formula & system & functional & remark & result \\
\hline
a-InGaZnO4 (6.9 OH/nm²) & band of the C-C stretch of CH3 bonded to C (mixed with the rock of CH3 bonded to C; the lower in wavenumber of 2 such; 2 modes per cell) at the reacting site after the step O-H* + Si(OEt)4 → O-Si(OEt)3* + EtOH, supercell cross-section 1.2 nm² & PBEsol & not checked against measurements; one small patch, and a learned potential made the glass; the product may have lower forms & infrared intensity per cell for polarization perpendicular to the surface 0.1 km/mol \\
(0001)-oriented SiC (4H polytype) with one hydrogen atom bonded to each uppermost silicon atom & band of the rock of CH3 bonded to N (mixed with the antisymmetric N-C stretch of CH3 bonded to N; the 2nd highest in wavenumber of 3 such; 4 modes per cell) at the reacting site after the step Si-H* + Hf(NMe2)4 → Si-Hf(NMe2)3* + HNMe2, supercell cross-section 1.0 nm² & PBEsol & not checked against measurements; the product may have lower forms; rough, from few k-points & in-plane infrared intensity I_x + I_y per cell 3.4 km/mol \\